Computed values

In3GaTeS3 (Pm) by r2SCAN+D3(BJ) (remark: without LO-TO splitting) => top zone-centre optical mode 338 cm⁻¹